Computed values

Formula & System & Theory & Remark & Reaction energy with each species adsorbed separately [eV] \\
\hline
the reaction hfac* + O* → CF3C(O)CC(CF3)O* + OH* on Ir(111) & hfac: hexafluoroacetylacetonate & rev-vdW-DF2 & not checked against measurements & 0.17 \\